Crystal, Space group, Theory, Result
Zr2CoGa2, C2/m, r2SCAN, largest spin moment within a sphere 1.03 μB
SrGa2P2, P21/c, r2SCAN, theoretical least direct gap 1.66 eV